DFT results

Calculations on the dissociation of adsorbed CoH(PF$_{3}$)$_{4}$ into adsorbed CoH(PF$_{3}$)$_{3}$ and PF$_{3}$ on the Co/Si-terminated CoSi(100) surface bearing 6.4 Cl atoms per nm² (1.56 nm² surface supercell) with rev-vdW-DF2 (remark: this method missed its lab check on clean surfaces' barriers; the clean surface's value is doubtful) yield a change in transition-state energy from the clean surface, with both energies relative to the gas of 1.10 eV.

With r2SCAN+rVV10//rev-vdW-DF2, we obtain for the decomposition of TaF$_{5}$* to TaF$_{4}$* + F* over silicon-terminated TaSi$_{2}$(10-12) with preadsorbed hydrogen (13.8 atoms/nm²) (1.53 nm² surface supercell) (remark: the same calculation in rev-vdW-DF2 missed its lab check on clean surfaces' barriers; the layer rearranges into a higher form than its reference, and a lower one may exist; it binds differently on the clean surface) a change in transition-state energy from the clean surface, with both energies relative to the gas of 0.60 eV.

With rev-vdW-DF2, we obtain for the reaction Ru(C2H5)Cp(CO)2* + O* → Ru(C2H5)(CO)2* + cyclo[CH(O)CHCHCHCH]* on Ru(0001) precovered with 5.0 O per nm² (1.59 nm² surface supercell) (remark: this method missed its lab check on clean surfaces' barriers; the barrier may be too high, as the path starts above the reactants' lowest state; only an estimate, as no saddle converged; the clean surface's cell may differ in width; the clean surface's value is doubtful) a change in transition-state energy from the clean surface, with both energies relative to the gas of 1.31 eV.

With rev-vdW-DF2, we obtain for the reaction MoHCp(CO)3* → MoH(cyclo[CCHCHCHCH])(CO)3* + H* on Mo(110) precovered with 11.4 H per nm² (1.75 nm² surface supercell) (remark: this method missed its lab check on clean surfaces' barriers; the barrier may be far too high, as the path may not begin at the reactant's lowest pose; it binds differently on the clean surface) a change in transition-state energy from the clean surface, with both energies relative to the gas of 1.09 eV.

With r2SCAN+rVV10//rev-vdW-DF2, we obtain for the reaction H2O2* → OOH* + H* on Rh(111) precovered with 6.0 Cl per nm² (1.01 nm² cell) (remark: the same calculation in rev-vdW-DF2 missed its lab check on clean surfaces' barriers; the slab's lower magnetic state isn't used; the clean surface's value is doubtful) a change in transition-state energy from the clean surface, with both energies relative to the gas of 0.32 eV.

With optB88-vdW//rev-vdW-DF2, we obtain for the reaction Rh(Me-amd)(CO)* → Rh(Me-amd)* + CO* on Si-terminated MnP-type RhSi(011) (axes b < a < c) precovered with 15.2 Si per nm² (1.58 nm² cell, Me-amd: N,N'-dimethylacetamidinate) (remark: the same calculation in rev-vdW-DF2 missed its lab check on clean surfaces' barriers; the barrier may be far too high, as the path may not begin at the reactant's lowest pose; the surface itself rearranges) a change in transition-state energy from the clean surface, with both energies relative to the gas of -1.02 eV.

With r2SCAN+rVV10//rev-vdW-DF2, we obtain for TiCl$_{4}$* → TiCl$_{3}$* + Cl* on the Al-terminated Al$_{3}$Ti(110) surface with 3.6 CH$_{3}$CH(CH$_{2}$)CH$_{3}$/nm² preadsorbed (1.4 nm² surface supercell) (remark: the same calculation in rev-vdW-DF2 missed its lab check on clean surfaces' barriers; the layer rearranges into a higher form than its reference, and a lower one may exist; getting through the layer probably has a higher barrier; it binds differently on the clean surface) a change in transition-state energy from the clean surface, with both energies relative to the gas of 2.07 eV.

Calculations on SiHCl$_{3}$* → SiHCl$_{2}$* + Cl* on the Ni-terminated δ-Ni$_{2}$Si(100) surface (b < a < c setting) with 13.4 Si/nm² preadsorbed (1.05 nm² surface supercell) with optB88-vdW//rev-vdW-DF2 (remark: the same calculation in rev-vdW-DF2 missed its lab check on clean surfaces' barriers; it binds differently on the clean surface) yield a change in transition-state energy from the clean surface, with both energies relative to the gas of 1.20 eV.

With r2SCAN+rVV10//rev-vdW-DF2, we obtain for the reaction CO$_{2}$* → CO* + O* on Ni/Si-terminated NiSi(111) precovered with 8.6 CO per nm² (1.16 nm² surface supercell) (remark: the same calculation in rev-vdW-DF2 missed its lab check on clean surfaces' barriers) a change in transition-state energy from the clean surface, with both energies relative to the gas of 0.47 eV.

With optB88-vdW//rev-vdW-DF2, we obtain for the dissociation of adsorbed Al(CH$_{3}$)$_{2}$Cl into adsorbed Al(CH$_{3}$)$_{2}$ and Cl on Al/Co-terminated CoAl(110) with 14.3 preadsorbed Al atoms per nm² (0.91 nm² surface supercell) (remark: the same calculation in rev-vdW-DF2 missed its lab check on clean surfaces' barriers; the clean surface's value is doubtful; further bonds break past the saddle) a change in transition-state energy from the clean surface, with both energies relative to the gas of 0.09 eV.

Calculations on the decomposition of Al(CH$_{3}$)$_{2}$Cl* to Al(CH$_{3}$)Cl* + CH$_{3}$* on Al-terminated Al$_{3}$Ta(110) with an overlayer of 17.2 Al atoms nm⁻² (1.4 nm² surface supercell) with rev-vdW-DF2 (remark: this method missed its lab check on clean surfaces' barriers; the clean surface was searched harder than the layer; the clean surface's value is doubtful) yield a change in transition-state energy from the clean surface, with both energies relative to the gas of 0.51 eV.

With RPBE//rev-vdW-DF2, we obtain for the reaction Ir(CH2CHCHCH2)(Cp)* + O* → Ir(CH2CHCCH2)(Cp)* + OH* on Ir(111) precovered with 7.4 O per nm² (1.61 nm² surface supercell) (remark: the barrier may be too high, as the path starts above the reactants' lowest state; a lower path, on which other bonds change too, may exist; the clean surface's cell may differ in width; the clean surface's value is doubtful) a change in transition-state energy from the clean surface, with both energies relative to the gas of 1.98 eV.

With RPBE//rev-vdW-DF2, we obtain for the decomposition of Si$_{2}$H$_{6}$* to SiH$_{3}$SiH$_{2}$* + H* over silicon-terminated NbSi$_{2}$(10-12) with preadsorbed bromine (6.5 atoms/nm²) (1.53 nm² surface supercell) (remark: the saddle has no imaginary mode on a rigid slab; the surface itself rearranges; DFT didn't follow the whole path; it binds differently on the clean surface) a change in transition-state energy from the clean surface, with both energies relative to the gas of 1.47 eV.

Calculations on Mo(CO)6* → Mo(CO)5* + CO* on tetragonal MoSi2(112) (Si-terminated) with 3.6 N(CH3)2/nm² preadsorbed (1.65 nm² cell) with RPBE//rev-vdW-DF2 (remark: it binds differently on the clean surface) yield a change in transition-state energy from the clean surface, with both energies relative to the gas of 2.79 eV.

With optB88-vdW//rev-vdW-DF2, we obtain for the reaction SiH2I2* → SiH2I* + I* on Si-terminated Mo3Si(110) precovered with 14.8 F per nm² (1.35 nm² cell) (remark: the same calculation in rev-vdW-DF2 missed its lab check on clean surfaces' barriers; the layer has a lower arrangement that the search missed; the surface itself rearranges; counts from the reactant's rearranged layer; the top may be too high, as its layer is in a higher form than the reactant's; may include a further rebuilding of the surface; only an estimate, as no saddle converged; it binds differently on the clean surface) a change in transition-state energy from the clean surface, with both energies relative to the gas of 3.60 eV.

Calculations on the reaction SiH4* → SiH3* + H* on Si-terminated PtSi(011) (axes b < a < c) precovered with 5.7 F per nm² (1.58 nm² cell) with RPBE//rev-vdW-DF2 (remark: the layer has a lower arrangement that the search missed; the surface itself rearranges; counts from the reactant's rearranged layer; it binds differently on the clean surface) yield a change in transition-state energy from the clean surface, with both energies relative to the gas of 0.34 eV.